DFT results

Crystal, Symmetry, System, Theory, Remark, Surface energy [J m⁻²]
Ir₇Rh₂(112̄0) surface, "P3̄1m, No. 162", thickness t = 4.7 Å, vdW-DF2, doubtful: it includes the strain energy of another functional's geometry, 2.2